HSE06 ΔSCF on r²SCAN geometries gives an O atom (neighbours Ga at 1.87 Å (which has 5 O), Ga at 1.89 Å (5 O), Ga at 1.89 Å (4 O); 2.71 Å from the defect) at an O vacancy (charge +2; the missing O was bonded to 3 Ga; nearest metals Ga at 1.9 Å, Ga at 2.1 Å, Ga at 2.3 Å, Ga at 3.0 Å and Ga at 3.1 Å) in Ga2O3 in the amorphous state (remark: not checked against measurements; a learned potential made the glass; includes a lasting rearrangement of the glass; without the cell's charged background, about 0.2 eV higher per unit of positive charge) a core-level O 1s binding-energy shift (relative to its element's mean in the defect-free film) of 0.26 eV.
HSE06 ΔSCF on r²SCAN geometries gives a pair made of F incorporated on the O sublattice and C incorporated on the O sublattice in HfZrO4 (HZO) (Pc) (polar orthorhombic phase, Hf and Zr in alternate (001) planes, charge -1, on the O site with 2 Hf at 2.12 to 2.24 Å and 2 Zr at 2.15 to 2.26 Å and the O site with 2 Zr at 2.03 to 2.16 Å and 1 Hf at 2.13 Å, atom: C with 2 Zr at 2.10 to 2.15 Å, 2 Hf at 2.11 to 2.15 Å, 1 F at 2.59 Å and 2 O at 2.64 to 2.66 Å, part of the defect) (remark: such values missed their lab check) a core-level C 1s binding-energy shift (relative to C on O's site at charge -2) of 0.26 eV.
DFT-r2SCAN predicts that a free-standing 4.98 nm thick (111) film of Ag (Fm-3m) (21 atomic layers) (remark: this method missed its lab check on elements' work functions) has a work function of 4.34 eV.
rev-vdW-DF2 gives Al(dmap) adsorbed on Al/Ni-terminated NiAl(110) (dmap: 1-dimethylamino-2-propoxide) a longest C-N bond length within the adsorbate of 1.49 Å.
r²SCAN+rVV10 predicts that a surface Al atom (bonded to F and 3 O; 1.6 Å below the adsorbate-free surface's top heavy atom) beside intact adsorbed aniline on amorphous Al2O3 bearing 7.2 fluorine atoms per square nanometer (adsorbed at an areal density of 0.90/nm²) (remark: one small patch, and a learned potential made the glass; the surface is metastable, as it has a lower form; a bond of the surface opens) has a bond length Al-F of 1.66 Å, a shortest bond length Al-O of 1.76 Å and a longest bond length Al-O of 1.85 Å.
scalar-relativistic r²SCAN predicts that a two-atom system of uncharged Be and Cr in free space (for the lowest-energy unrestricted determinant found) (remark: spin-contaminated, so the true ground state's may differ) has a net number of unpaired spins (0.125 Å apart) of 0.00, a net number of unpaired spins (0.15 Å apart) of 0.00, a net number of unpaired spins (0.2 Å apart) of 0.00, a net number of unpaired spins (0.25 Å apart) of 0.00, a net number of unpaired spins (0.3 Å apart) of 0.00 and a net number of unpaired spins (0.4 Å apart) of 0.00.
r²SCAN+rVV10//rev-vdW-DF2 gives *SiFI3 → *SiI3 + *F on C54-TiSi2(111) (Si-terminated) (remark: not checked against measurements) a reaction energy (each species adsorbed separately) of -0.60 eV.
r²SCAN ΔSCF gives an In atom (with a share of the trapped electrons; neighbours O at 2.10, 2.24 and 2.30 Å; nearest metal In at 2.99 Å; 3.11 Å from the defect) at interstitial H (charge -1; as a hydroxyl; nearest metals Zn at 2.4 Å, Ga at 2.4 Å, Zn at 2.7 Å, In at 3.1 Å and In at 3.3 Å) in InGaZnO4 in the amorphous state (remark: not checked against measurements; a learned potential made the glass; metals trap two of the electrons, and in HSE06 such forms are almost never as stable as charge +1; includes a lasting rearrangement of the glass; without the cell's charged background, about 0.2 eV higher per unit of positive charge) a core-level In 3d binding-energy shift (relative to its element's mean in the defect-free film) of 0.35 eV.
DFT-HSE06 gives Sc incorporated on the Si sublattice in alpha-quartz silica (P3221) (charge +1, spin 1, about C1 symmetry, nucleus: O with 1 Si at 1.67 Å and 1 Sc at 2.18 Å, 2.9 Å from the atom with the most spin) (remark: a lower, rearranged state exists) a net p spin on the atom (in its PAW sphere) of 0.677 electrons.
HSE06 ΔSCF on r²SCAN geometries gives an O atom (neighbours Zn at 1.94 Å (which has 3 O), Zn at 1.96 Å (4 O), Zn at 2.11 Å (4 O), Zn at 2.26 Å (4 O); 2.72 Å from the defect) at an O vacancy (charge 0; the missing O was bonded to 1 In, 1 Ga and 2 Zn; nearest metals Ga at 1.7 Å, Zn at 1.7 Å, In at 1.8 Å, Zn at 2.3 Å and In at 3.4 Å) in a-InGaZnO (In:Ga:Zn = 1:1:2) (remark: not checked against measurements; a learned potential made the glass) a core-level O 1s binding-energy shift (relative to its element's mean in the defect-free film) of -0.23 eV.
rev-vdW-DF2 predicts that SiF2I_ads → SiF2_ads + I_ads on silicon-terminated tetragonal WSi2(112) (remark: not checked against measurements) has a reaction energy (each species adsorbed separately) of -0.38 eV.
transition-state theory on HSE06-D3(BJ)//r²SCAN+rVV10 predicts that the etch step (*Si)2(*SiBr)SiBr + Br2(g) → (*Si)(*SiBr)SiBr2 + *SiBr (Br2 breaking the Si-Si back bond) on Si(100)-(2×1) surface with every surface dimer terminated by one Br per atom (periodic surface cell, 1.18 nm² in area) (remark: r2SCAN+rVV10 missed its lab check on barriers; a lower path may exist) has a log10 of the rate of crossing the barrier in s⁻¹ (from the gas at 1 Torr, per free site, 25 °C) of -32.9, a log10 of the rate of crossing the barrier in s⁻¹ (from the gas at 1 Torr, per free site, 250 °C) of -17.9, a log10 of the rate of crossing the barrier in s⁻¹ (from the gas at 1 Torr, per free site, 600 °C) of -9.8, a log10 of the rate constant of crossing the barrier in s⁻¹ (from the adsorbed state, 25 °C) of -26.9, a log10 of the rate constant of crossing the barrier in s⁻¹ (from the adsorbed state, 250 °C) of -10.2 and a log10 of the rate constant of crossing the barrier in s⁻¹ (from the adsorbed state, 600 °C) of -1.3.
ωB97M-V//ωB97X-D3(BJ) predicts that gaseous BCl3(NHMe2) (name: trichloro(dimethylamine)boron) has a Cl 3p share of the orbital emptied by vertical ionization of 99 % and a root-mean-square radius of the orbital emptied by vertical ionization of 2.1 Å.
harmonic transition-state theory on rev-vdW-DF2 predicts that SiI3CH3* → SiI2CH3* + I* on Mo(110) (remark: this method missed its lab check on barriers; it probably has a faster way to split; no saddle, as the path falls straight to the products; a reactant or product has no intact minimum; further bonds break past the saddle) has a log10 of the backward rate constant in s⁻¹ (300 °C, per site at unit coverages) of -8.7.
HSE06 + Boltzmann transport with a constant mean free path gives K2Ni12As7 (P-6) (r2SCAN lattice parameters and atomic positions) (remark: the same calculation in r2SCAN missed its lab check; the mean Hall coefficient's sign depends on the scattering that is assumed; so anisotropic that a polycrystal's value can lie far from the mean) an ordinary weak-field Hall coefficient at 295 K (negative if electron-like) (field along a) of -3.09 ×10⁻¹⁰ m³/C, an ordinary weak-field Hall coefficient at 295 K (negative if electron-like) (field along c) of 6.53 ×10⁻¹⁰ m³/C and an ordinary weak-field Hall coefficient at 295 K (negative if electron-like) (averaged over directions) of 0.118 ×10⁻¹⁰ m³/C.
DFT-r2SCAN predicts that gallium-doped tetragonal ZrO2 (space group P42/nmc) with Ga on 12.5% of its cation sites and compensating vacancies on 3.12% of its O sites (epitaxial constraint: polar phase (111), biaxial strain -2%, orientation of lowest energy for this phase, 1 SQS, Zr28Ga4O62) (remark: not checked against measurements; the tetragonal cell is distorted, and is tetragonal only on average) has a mean optical permittivity of 4.90.
DFT-PBEsol predicts that Cu (Fm-3m) (in shear on (111) along [-1-12], other stresses relaxed) (remark: the same calculation in r2SCAN missed its lab check; in r2SCAN an instability sets in before the peak) has an ideal shear strength (first peak of the true stress) of 10.6 GPa.
PBEsol on HSE06 geometries gives N incorporated on the O sublattice in bixbyite indium oxide (charge 0, spin 1/2, about C1 symmetry, nucleus: N with 4 In at 2.13 to 2.48 Å, part of the defect and with the most spin) an isotropic ¹⁴N hyperfine coupling a of 19.8 MHz, an axial ¹⁴N hyperfine coupling b (A∥ = a + 2b) of 31.5 MHz, a quadrupole coupling eQVzz/h of ¹⁴N of 4.53 MHz and a net spin on the atom (in its Voronoi cell) of 0.725 electrons.
ωB97M(2)//PBE0-D3(BJ) gives the gas-phase reaction Sn(NMe2)3 → Sn(NMe2)2 + NMe2 (remark: not checked against measurements) a bond dissociation enthalpy at 298 K of 80.4 kJ/mol.
r²SCAN+rVV10 predicts that TiN(111), with a full layer of O in the places of the next N, after adsorbing 9.7 Cl per nm² (periodic surface cell, 0.93 nm² in area) (remark: a rebuilt layer, which a real surface needn't reach; from a provisional projection) has a mean ICOHP of the intact back bonds to O before the modification (lifted surface Ti bonded to 3 Cl of the added atoms) of -4.21 eV and a mean ICOHP of the intact back bonds to O after the modification (lifted surface Ti bonded to 3 Cl of the added atoms) of -5.73 eV.
LAK on r²SCAN geometries predicts that an O atom (neighbours Ga at 1.85 Å (which has 3 O), Ga at 1.97 Å (6 O), Zn at 2.02 Å (4 O), Zn at 2.12 Å (4 O); 3.33 Å from the defect) at an O vacancy holding one H (charge 0; as H on metal; the missing O was bonded to 2 Ga and 1 Zn; nearest metals Zn at 1.9 Å, Ga at 2.0 Å, Ga at 2.0 Å, Zn at 2.5 Å and Ga at 3.3 Å) in amorphous oxide of Ga and Zn in the atomic ratio 1:2 (remark: not checked against measurements; a learned potential made the glass; it may ionize in a larger cell; this form is never the stable one in HSE06) has an isotropic ¹⁷O hyperfine coupling of -47.2 MHz, a principal ¹⁷O hyperfine value (smallest in size) of -37.9 MHz, a principal ¹⁷O hyperfine value (middle in size) of -38.0 MHz and a principal ¹⁷O hyperfine value (largest in size) of -65.8 MHz.
DFT-PBEsol gives the A step (close-packed, with a square microfacet) on the (111) surface of CoSi2 (fluorite structure, unreconstructed, terrace ending in a whole Si-Co-Si layer, one layer high, from the vicinal (335) surface with terraces 11.9 Å wide, second lowest-energy edge termination in PBEsol at midway chemical potentials, whose least coordinated atom is Si with 5 neighbours, stoichiometric) (remark: such dipoles came out smaller than the few measured ones) a step dipole moment per period (positive if it lowers the work function) of 0.260 D.
transition-state theory on rev-vdW-DF2 with r²SCAN+rVV10's prefactor gives a single C adatom on bare AlN(10-10) (remark: the same calculation in r2SCAN+rVV10 missed its lab check on barriers; the program warned about an electronic state) a rate per path of hopping in the second easiest direction (25 °C) of 4.9e-29 s⁻¹, a rate per path of hopping in the second easiest direction (100 °C) of 9.9e-21 s⁻¹, a rate per path of hopping in the second easiest direction (250 °C) of 3.1e-11 s⁻¹ and a rate per path of hopping in the second easiest direction (400 °C) of 5.7e-06 s⁻¹.
r²SCAN+rVV10//rev-vdW-DF2 gives the reaction SiF2I2* → SiF2I* + I* on Ni-terminated δ-Ni2Si(100) (axes b < a < c) (remark: not checked against measurements; a bond is so stretched that an adsorbate may be little more than its pieces) a reaction energy (each species adsorbed separately) of -2.07 eV.
rev-vdW-DF2 predicts that CCN on Al-terminated γ-TiAl(110) has a net Bader charge on the adsorbate of -3.80 e, a work function change on adsorption (one adsorbate per 1.37 nm²) of -0.06 eV and a highest harmonic wavenumber of the adsorbate of 1148 cm-1.
ωB97M-V//ωB97X-D3(BJ) gives the gas-phase dissociation NHtBu → (CH3)2CNH + CH3 (parent molecule: tert-butylaminyl radical) (remark: not checked against measurements) a bond dissociation energy at 0 K of 0.59 eV.
rev-vdW-DF2//r²SCAN+rVV10 predicts that an otherwise bare NiSi(010) slab (Pnma, with b the smallest lattice parameter) carrying 10.6 Br adatoms per nm² (periodic surface cell, 1.13 nm² in area) (remark: a rebuilt layer, which a real surface needn't reach; the starting surface has a lower form) has a work function of 5.11 eV and a change in work function from the unmodified surface of 0.24 eV.
DD-r²SCAN predicts that Y incorporated on the Hf sublattice in HfSiO4 (hafnium silicate) (I41/amd) (most stable geometry for each charge state) (remark: not checked against measurements) has a relaxation volume (charge 0) of 9.9 Å³.
optB88-vdW//rev-vdW-DF2 gives the (201) surface of PtSi (platinum silicide) (Pnma) (outer planes as cut: Si/Pt/PtSi/PtSi at depths of 0.0/0.3/0.6/1.7 Å, axes: 5.7 × 3.6 × 6.0 Å) (remark: not checked against measurements) a work function of 5.14 eV. As measured, PtSi (Pnma) has a work function of 4.97 eV.
CCSD(T)//PBE0-D3(BJ) predicts that the gas-phase reaction [AlH2I]2 → 2 AlH2I (remark: not checked against measurements) has a dissociation enthalpy at 298 K of 124.3 kJ/mol.
HSE06 on r²SCAN geometries (VASP) gives N on Sb's site at the antiphase boundary on (110) in GaSb (F-43m) (charge 0, relative to its site in the bulk) (remark: not checked against measurements) a site energy (1.2 Å from the fault's middle, beside 3 Ga and 1 Sb) of 0.323 eV and a site energy (3.2 Å from the fault's middle, beside 4 Ga) of -0.074 eV.
optB88-vdW//rev-vdW-DF2 gives the reaction H2* → 2 H* on Rh(111) precovered with 7.9 O per nm² (1.01 nm² cell) (remark: not checked against measurements; the search may have missed a lower arrangement of the layer) a reaction energy (each species adsorbed separately) of -0.17 eV.